Calculated properties

* wurtzite ZnS (P6$_3$mc, #186): LDA static relative permittivity 8.6 [observed: ZnS (sphalerite, F-43m): static permittivity = 8.3 (at 10^12 Hz)]
* Si4 Ta1 Ti3 (Pmmm, #47), -3% uniaxial strain along [001]: PBEsol lattice constant a 3.603 Å, lattice parameter b 4.391 Å, length of lattice vector c 7.314 Å, D$_{calc}$ 6.269 g/cm³, nearest-neighbor distance averaged over all atoms 2.559 Å, minimum first-shell distance around Si 2.539 Å